First-principles data

DFT-PBEsol gives ScNb2Pt6Ni3 (C2/m) an average volume per atom of 14 Å³ per atom.
DFT-PBEsol gives Na2BiSbSe4 (P2/m) a bulk modulus of 38 GPa.
DFT-PBEsol predicts that SrAlSn (P-6m2) (remark: without LO-TO splitting) has a highest-frequency Γ mode without LO–TO splitting of 321 cm⁻¹.
PET-OMat-S+D3(BJ) (machine-learned potential) predicts that ordered GaP0.8As0.2 (Imm2) has a bulk modulus of 78 GPa.
DFT-r2SCAN gives CsSn2F5 (I4/mmm) (on the lattice of CsPb2F5) a ⟨dNN⟩ of 2.396 Å and a mean distance d_avg of the 5 nearest atoms from the Sn site of 2.354 Å.
PET-OMat-S (machine-learned potential) predicts that MgPtIn (F-43m) has a bulk modulus of 81 GPa.
HISS gives Au4Al3 (I4/mmm) (+3.6% shear strain between [110] and [001]) a computed band gap of 0.0 eV.
DFT-r2SCAN gives Pt3ZnO6 (Cmmm) a formation energy of -0.9 eV per atom.
DFT-r2SCAN predicts that TiMo2AlC2 (P63/mmc) has an ab-plane electron-phonon resistivity at room temperature of 44.54 μΩ·cm, a c-axis ρe-ph at room temperature of 102.0 μΩ·cm, an electron-phonon interaction constant lambda of 0.581 and an electron mean free path at room temperature of 3.167 nm.
MACE-MPA-0 (machine-learned potential) gives Ca3ZnO4 (Cmmm) a lowest optical phonon frequency at Γ (imaginary shown as negative) of -60.06 cm⁻¹.
r2SCAN+D3(BJ) gives TiPt2S2Se4 (C2/m) (using the HfPt2S2Se4 cell parameters) a ⟨dNN⟩ of 2.469 Å and a mean distance d_avg of the 6 nearest atoms from the Ti site of 2.504 Å.
DFT (LDA) gives WRu3 (P4/mmm) an average volume per atom of 14 Å³ per atom.
DFT-HSE06 gives cadmium diarsenide (CdAs2) (I4122) (uniaxial strain ε = -0.8% along [001]) (remark: without LO-TO splitting) a highest-frequency Γ mode without LO–TO splitting of 265 cm⁻¹.
PBEsol+SOC predicts that VPbO2 (R-3m) (uniaxial strain ε = -1% along [11-20]) has a net magnetic moment μ of 0.4 Bohr magnetons per atom.
AFQMC predicts that PbSnSe2 (Cm) has an energy of cohesion of 3.493 eV per atom.
DFT-r2SCAN predicts that Ba3Mn2O5 (Immm) (remark: not the ground state) has a N(E) within ~0.2 eV of EF of 0.136 states/eV per atom, an electron spin polarization in an energy window around EF of 19.71 % and a highest spin moment of any atom of 3.200 μ_B.